Compound  Case  Functional  Remark  Thermodynamic transition level ε(+1/0) relative to the 4H-SiC valence band maximum [eV]  Thermodynamic transition level ε(0/-1) relative to the 4H-SiC valence band maximum [eV]
O vacancy with added H near the interface of SiO2 on 4H-SiC(11-20)  depth in a-SiO2 = 0.6 Å, relative to interface 1  HSE06 hybrid DFT  one site in one model; a metastable level; the passivant doesn't stay bonded at the defect; this method missed its lab check  1.72  1.66